Calculated properties

formula; functional; valence band lineup (film measured from the substrate) [eV]; conduction band lineup (film measured from the substrate) [eV]
Fm-3m NaCl(100) on Pca21 Bi2MoO6(100), fit 2; r2SCAN+rVV10 with HSE06 band edges; -0.588; 3.05